{"formula": "Mo2Re2S5TeSe2", "sg": "#6", "xc": "PET-MAD-S 1.6 (machine-learned potential)", "remark": "doubtful: it includes the strain energy of another functional's geometry", "energy of mixing ΔE_mix (reference states: Mo2Re2S5Te3 and Mo2Re2S5Se3, both in space group Pm) [meV/atom]": 10.06}